DFT results

When the reaction O-Si(OMe)3* + H2O → O-Si(OH)(OMe)2* + MeOH (co-reactant's ligand exchange; following O-H* + Si(OMe)4 → O-Si(OMe)3* + MeOH; the grafted Si is bonded to one O of the surface) on amorphous SiO2 surface with an OH density of 4.1 nm⁻² (cell cross-section 1.45 nm² parallel to the surface) is calculated with r2SCAN+rVV10 (remark: one patch of a glass that a learned potential made), the Si-O bond length of the newly formed bond in the product is 1.63 Å and the H-O bond length of the newly formed bond in the product is 0.98 Å.